tetragonal Cr<sub>2</sub>GeO<sub>6</sub> (space group P4<sub>2</sub>/mnm), (110) facet by DFT-r2SCAN -> work function 6.49 eV
YMg10Ag2 (space group Fmmm), (001) surface by DFT-r2SCAN -> work function 3.39 eV
cubic HoAl<sub>3</sub> (space group Pm-3m), (111) facet by DFT-r2SCAN -> work function 4.17 eV
orthorhombic RuIr<sub>2</sub> (space group Immm), (031) facet by DFT-r2SCAN -> work function 5.34 eV
L12 LuAl3 (space group Pm-3m), (221) surface by DFT-r2SCAN -> work function 3.93 eV
tetragonal YCuSb<sub>2</sub> (space group P4/nmm), (001) facet by DFT-r2SCAN -> work function 4.80 eV
tetragonal Ti<sub>4</sub>NbSiSb<sub>2</sub> (space group I4/mcm), (100) facet by DFT-r2SCAN -> work function 4.21 eV
monoclinic HoRh<sub>3</sub>As<sub>2</sub> (space group C2/m), (001) facet by DFT-r2SCAN -> work function 3.36 eV
Chevrel-phase Mo<sub>3</sub>Se<sub>4</sub>, (2-1-13) facet by r²SCAN+rVV10 -> work function 5.40 eV
orthorhombic PrNiGe<sub>3</sub> (space group Cmmm), (101) facet, no spin by DFT-r2SCAN -> work function 3.69 eV
monoclinic Sr<sub>2</sub>Zn<sub>2</sub>In (space group C2/c), (31-1) facet by DFT-r2SCAN -> work function 3.17 eV
tetragonal FeNi<sub>4</sub> (space group I4/m), (121) facet by DFT-r2SCAN -> work function 4.97 eV; vs expt.: FeNi4 (Fm-3m): work function = 5 eV